{"formula": "clean (10-10) facet of AlN", "case": "etch step CCl4(g) → CCl3 (on 2 Al) + Cl (on 1 Al), where the CCl3 is held only through its Cl, with no bond from its C to the surface (CCl4 breaking its C-Cl bond), computational cell spanning 0.93 nm² in the surface plane", "xc": "r2SCAN+rVV10", "scissile Cl–C bond length in the transition structure [angstrom]": 2.45}